DFT results

Formula & Space group & System & Functional & Remark & γ$_{surf}$ [J m⁻²] & expt. \\
\hline
manganese metal (Mn) & Fm$\bar{3}$m & (111) surface plane, 6.1 Å slab & revPBE & doubtful: it includes the strain energy of another functional's geometry & 2.59 & - \\
LiBiO3 & R-3c & (11-20) surface, 10.9 Å film & PBE & - & 0.98 & - \\
IrPtSi2 & P21/m & (001) surface, 6.0 Å film & r²SCAN+SOC & doubtful: it includes the strain energy of another functional's geometry & 1.98 & - \\
IrRu & P$\bar{6}$m2 & (11$\bar{2}$0) surface plane, 4.1 Å slab & PET-MAD-S 1.6 (machine-learned potential) & - & 3.15 & - \\
AuIn$_{4}$ & C2/m & (100) surface plane, 6.0 Å slab & rSCAN & doubtful: it includes the strain energy of another functional's geometry & 0.45 & - \\
yttrium platinum antimonide (YPtSb) & F$\bar{4}$3m & (110) surface plane, 13.8 Å slab & PBEsol & - & 1.32 & - \\
LiAgTe & F-43m & (110) surface, 6.9 Å film & CHGNet 0.3.0+D3(BJ) (machine-learned potential) & - & 0.45 & - \\
Si$_{4}$TaTi & P2$_{1}$/m & (010) surface plane, 5.4 Å slab & PET-MAD-S 1.6 (machine-learned potential) & - & 1.88 & - \\
R-Nb2O5 & C2/m & (110) surface, 11.0 Å film & LAK & doubtful: it includes the strain energy of another functional's geometry & 0.71 & - \\
AsIn$_{5}$N$_{2}$P$_{2}$ & I$\bar{4}$m2 & (100) surface plane, 7.9 Å slab & LDA & doubtful: it includes the strain energy of another functional's geometry & 0.76 & - \\
ClNOs$_{2}$P$_{2}$ & Pc & (010) surface plane, 16.8 Å slab & RPBE & doubtful: it includes the strain energy of another functional's geometry & -0.09 & - \\
aluminium oxide (Al$_{2}$O$_{3}$) & Pnnm & (010) surface plane, 9.7 Å slab & PBE & - & 1.57 & Al2O3 (phase not stated): mean surface energy = 0.9 J/m² \\